TlCu2IBr2 (P21/m) / r2SCAN+rVV10 / energy above hull 5 meV/atom / cohesive energy 3.01 eV/atom / density 6.39 g/cm³ / formation energy with spin-orbit coupling -0.466 eV/atom
triclinic C16H12Cl2N4Zn (P-1, triclinic) / r2SCAN + spin-orbit coupling / valence spin splitting 0.00 meV / valence spin splitting coefficient α 0.00 eV Å / conduction spin splitting 0.00 meV / conduction spin splitting coefficient α 0.00 eV Å
triclinic Ca4Ti4O11 (P1, triclinic) / r2SCAN+U / elastic constant (C24) -8.7 GPa / elastic constant (C25) -3.8 GPa / elastic constant (C26) 11.7 GPa / elastic constant (C34) 5.6 GPa / elastic constant (C35) 9.0 GPa / elastic constant (C36) 11.1 GPa
tetragonal LaAu8Al4 (I4/mmm, tetragonal) / r2SCAN meta-GGA / states at the Fermi level 0.38 per eV per atom
rhombohedral Ag3TeSe (R-3m, rhombohedral) / r2SCAN+rVV10 / wavelength (dip in reflectance) 520 nm / reflectance (dip in reflectance) 28 %
monoclinic ordered K1.5Li0.5CeS3 (C2/m, monoclinic) / r2SCAN+rVV10 / volume 25.8 Å³ per atom
rhombohedral Ce2SeF4 (R-3m, rhombohedral) / HSE06 hybrid DFT / calculated least direct gap 3.93 eV
RuPt2 (Immm) / r2SCAN meta-GGA / volume 14.8 Å³ per atom